1. amorphous Ga-Zn oxide (Ga:Zn = 5:1), O atom (bonded to 3 Ga; to 3 Ga and 1 Zn without the defect; 2.78 Å from the defect) at an O vacancy (charge 0; the missing O was bonded to 3 Ga and 1 Zn; nearest metals Ga at 1.6 Å, Ga at 1.8 Å, Ga at 2.1 Å, Zn at 2.7 Å and Ga at 3.5 Å): LAK on r2SCAN geometries (remark: such values missed their lab check; a learned potential made the glass) oxygen-17 quadrupolar coupling C_Q 3.51 MHz
2. Ru (ruthenium metal) [#225], compression ∥ [110], all other σij = 0: r2SCAN (remark: past the first instability in r2SCAN) lateral strain in the [001] direction at 16% axial compression 13.1 %
3. gaseous Pt(CO)3(CNMe), name: tricarbonyl(methyl isocyanide)platinum: ωB97X-D3(BJ) charge on the Pt atom from Hirshfeld population analysis (HPA) 0.11 e, Hirshfeld charge per carbonyl ligand -0.08 e, Hirshfeld charge on the methyl isocyanide ligand 0.12 e
4. amorphous In-Ga oxide (In:Ga = 1:5), Ga atom (bonded to 4 O; 3.77 Å from the defect) at an O vacancy (charge +2; the missing O was bonded to 3 Ga; nearest metals Ga at 1.7 Å, Ga at 2.1 Å, Ga at 2.2 Å, Ga at 2.5 Å and Ga at 3.3 Å): r2SCAN (remark: not checked against measurements; a learned potential made the glass; without the cell's charged background, about 0.2 eV higher per unit of positive charge; with the core hole its sign may differ) initial-state Ga 1s binding energy relative to the average for gallium in the defect-free film -0.25 eV, Ga 1s BE shift (initial state only, same atom, defective minus pristine) -0.04 eV
5. fluorite calcium fluoride, F vacancy defect, total magnetization (μB): 1 for q = 0, 0 for q = -1: HISS (remark: such values missed their lab check) E_abs for electron photoemission to the conduction band from q = -1 (vertical) 2.35 eV, vertical emission energy for radiative capture of a hole by the defect in charge state -1 8.24 eV
6. Ta(NtBu)(NEt2)3 adsorbed on fluorinated rutile SnO2(110), with 4.7 terminal F and 4.7 bridging F per nm², 0.58 intact molecules per nm²: r2SCAN+rVV10 (remark: not checked against measurements; the gap nearly closes, so it's sensitive to the cell and method; depends on the slab's thickness) electronic adsorption energy ΔE_ads, exothermic negative -2.55 eV
7. HCO/Ir(211) (methylcyclopentadienyl precoverage 1.6 nm⁻²), 1.82 nm² surface supercell: optB88-vdW//rev-vdW-DF2 (remark: the same calculation in rev-vdW-DF2 missed its lab check on clean surfaces) ΔEf (vs. CH4(g), H2O(g), H2(g)) 0.59 eV
8. (0001) face of 4H-SiC with each surface silicon capped by a single OH group, band of the bend of OH bonded to Si (mixed with the Si-O stretch of OH bonded to Si; motion of the slab's own bonds; 7 modes per cell) at the reacting site after the step O-H* + HfCl4 → O-HfCl3* + HCl, 1.0 nm² supercell: r2SCAN+rVV10 (remark: not checked against measurements; an idealized termination; the product may have lower forms) infrared intensity per cell for polarization perpendicular to the surface 83 km/mol